Calculated properties

WSi2 (tungsten silicide), (110) film, thickness of about 11 Å, with substitution of the outermost W by Ta
functional: GGA-PBE
N(E) within ~0.2 eV of E_F: 0.528 states/eV per atom